First-principles data

| crystal | space group | case | functional | CBM depth below vacuum [eV] |
|---|---|---|---|---|
| tetragonal AgInTe2(110) surface | I-42d, no. 122 | 7.0 Å thick | r2SCAN meta-GGA | 4.13 |